DFT results

Calculations on MoMn$_3$Ge$_2$C$_2$ [P3m1, #156] with r2SCAN yield a lowest optical phonon at the zone centre (negative if imaginary) of 91.00 cm⁻¹.
With MS-B86bl, we obtain for BaAu2Ni [R-3m] a density of states within about 0.2 eV of the Fermi level of 0.592 states/eV per atom and a mean Fermi velocity of 4.758 10⁵ m/s.
Calculations on Ga$_2$Al$_2$PAs$_3$ [Cm, #8] with HSE06 yield a calculated smallest direct gap of 1.768 eV.
With HSE06, we obtain for SrPbZnO$_2$ICl [Cm, #8] a calculated band gap of 3.6 eV.
With TM, we obtain for NaLiAl$_2$O$_4$ [R$\bar{3}$m, #166] (1 + 1 superlattice) a mean electron mass of 0.51 m_e.
With PBEsol, we obtain for Hf3TaP4 [P3m1] a bulk modulus of 165 GPa.
With HSE06, we obtain for ScGeSe3 [Cmc21] (-0.5% biaxial strain in the (010) plane) a density of states within about 0.2 eV of the Fermi level of 0.184 states/eV per atom.
With HSE06, we obtain for zinc-blende GaN [F-43m] (-2.4% biaxial strain in the (001) plane) a calculated band gap of 3.1 eV. In the lab, unstrained GaN (zincblende, F-43m) shows a band gap of 3.3 eV (direct).
Calculations on bismuth metasilicate [Cmc2$_1$, #36] (-3% uniaxial strain along [100], other dimensions held) with PBEsol (remark: without LO-TO splitting) yield a top optical phonon of 1013 cm-1.
With PBEsol, we obtain for BaMg$_2$S$_3$ [P$\bar{3}$m1, #164] a mean electron mass of 0.47 m_e.
With HSE06, we obtain for YRhC$_2$ [Amm2, #38] a lowest optical phonon at the zone centre (negative if imaginary) of 151.8 cm⁻¹.
Calculations on SrPtAs [P6$_3$/mmc, #194] with AM05 yield a volume of 23 Å³/atom.
With SCAN0, we obtain for NaAg$_2$Cl$_3$ [Immm, #71] a calculated band gap of 3.6 eV.
Calculations on BaCa2Mg [P4/mmm] with r2SCAN+SOC yield a calculated band gap of 0.0 eV.
Calculations on Rb2LuGaBr6 [R-3] with PBEsol yield a lattice constant a of 8.064 Å, a lattice constant c of 18.57 Å, a density of 4.263 g/cm³, a mean distance to the nearest neighbour of 2.891 Å and a mean distance from Br to its 2 nearest neighbours of 2.866 Å.
With r2SCAN, we obtain for potassium indium double tungstate [P$\bar{3}$m1, #164] (on the lattice of RbInW2O8) a mean distance to the nearest neighbour of 1.902 Å and a mean distance from the K site to its 20 nearest neighbours of 3.468 Å.